[DFT (PBE)] SnSiO4 in P-421m, (001) surface, 11.9 Å film: ionization energy = 5.3 eV
[DFT (PBE)] BBeLiO3 in P-1, (010) slab, 11.9 Å thin film: ionization energy = 5.7 eV